MoS2 nanosheet one layer thick, carrying 2.9 H adatoms per square nanometre, 1.40 nm² surface cell
functional: r2SCAN+rVV10
remark: a rebuilt layer, which a real surface needn't reach
broken backbonds per supercell: 3

diffusion of the pair of substitutional Ag and a vacancy on Al sites along the Σ5 (310)[001] symmetric tilt grain boundary in CsCl-type IrAl
functional: PBEsol
remark: not checked against measurements; a path might leave an antisite behind
[1-30] migration barrier: 5.15 eV
lowest activation energy for migration along the boundary minus that in the bulk: -1.67 eV
migration barrier in the easiest direction minus the bulk's, plus the segregation energy: -2.19 eV